Computed values

Compound  Case  Functional  Remark  Oxygen K-edge XAS onset (0.25 Mb cross-section threshold) [eV]  Intensity-weighted mean energy of the O K-edge absorption (528–548 eV) [eV]  Location of the 1st of 2 maxima in the O K-edge absorption cross-section [eV]  Position of the 2nd of 2 oxygen K-edge absorption peaks [eV]
amorphous InGaZnO$_4$ (a-InGaZnO$_4$)  O atom (neighbours Zn at 1.96 Å (which has 5 O), In at 2.04 Å (5 O), In at 2.13 Å (6 O)), quenched structure 1 without defects, reorganized into a lower-energy form, spectrum broadened by 1 eV, energy scale aligned using the measured ZnO peak  r²SCAN with half a core hole  such values missed their lab check; a learned potential made the glass  531.43  538.41  534.5  538.8